compound  symmetry  case  method  remark  result  lab value
Nb₇IrGa₂₄  P4/mmm  -  DFT-r2SCAN  -  magnetization M 0.00 μ_B/atom  -
LiMgBN₂  I-4m2  (101)-oriented surface  DFT-r2SCAN  may be polar  surface energy γ 0.97 J/m^2  -
CsAu₂Bi₂  C2/m  -  r2SCAN+rVV10  -  D_calc 10.40 g/cm3; energy relative to the most stable decomposition products 19 meV/atom; energy of cohesion 2.91 eV/atom; DOS at the Fermi level 0.40 per eV per atom  -
Fe₁₅RuPt₄₀  P1  (010)-oriented surface  DFT-r2SCAN  -  surface energy γ 2.02 J/m^2  -
ScGeO  P4/nmm  (101)-oriented surface  DFT-r2SCAN  -  surface energy γ 0.87 J/m^2  -
TlSeS2  P1  (102) surface  r2SCAN+rVV10  -  surface energy γ 0.21 J/m^2  -
NiCu8  P-3m1  -  DFT-r2SCAN  -  E_form 0.01 eV/atom  -
C14 HfAl2  P63/mmc  -  DFT-r2SCAN  +1.70 eV on another face  r²SCAN adsorption energy difference ΔE_H* − ΔE_N* 1.36 eV  -
FeZn  P4/mmm  -  DFT-r2SCAN  -  cell volume per atom 12.5 A^3/atom  -
In₈Te₁₂S₃  C2/c  -  the study of doping limits (r2SCAN+rVV10, against HSE06's band edges)  -  n-type doping limit (E_CBM − E_F) 0.43 eV  -
C-type Sc₂O₃  -  -  DFT-r2SCAN  -  E_form -3.86 eV/atom  formation enthalpy -1909.9 kJ/mol (298 K)
Hf₁₅SiO₃₂  P1  -  DFT-r2SCAN  -  Wulff shape flatness 1.08; area fraction of the dominant facet family in the Wulff shape 24 %; sphericity Ψ of the equilibrium particle shape 0.891  -
Y₇RhZr₈N₁₆  P-1  -  DFT-r2SCAN  -  magnetization M 0.00 μ_B/atom  -
spinel ZnSc₂S₄  -  -  DFT-r2SCAN  -  cell volume per atom 20.6 A^3/atom  -
CaMgPd  Pnma  (112)-oriented surface  DFT-r2SCAN  -  surface energy γ 0.85 J/m^2  -
LiHoS2  R-3m  -  DFT-HSE06  4f levels left out  calculated E_g 2.81 eV  -